First-principles data

With r²SCAN, we obtain for borosilicate glass with 4 B per 15 Si and one extra W atom (charge 0, mean over cells) (remark: the glass is a bond-switching model; a saddle is unconfirmed) a Bader net charge qB of W at the top of the migration barrier of 0.74 e, a saddle-point net spin moment for migration of 1 μB, a distance from W to its nearest atom at the transition state of migration of 1.98 angstrom and an E_strain(TS) of the amorphous host, migration of 8.07 eV.